compound; case; theory; remark; H binding energy (positive if bound) relative to interstitial H 4.9 Å into GaN, Fermi level at the GaN VBM [eV]; energy gained by moving H from an interstitial site 4.9 Å into GaN to the bound site, E_F at the gap centre of GaN [eV]; E_b (positive = bound) vs. H_i at 4.9 Å depth in GaN, E_F = E_CBM of GaN [eV]
S on N's site with added H near the interface of Si3N4 on the polar faces of GaN; 3.9 Å into the GaN from its (0001) gallium-face interface with Si3N4 (interface 1); HSE06; "one site in one model; not checked against measurements"; -0.74; -0.74; 0.39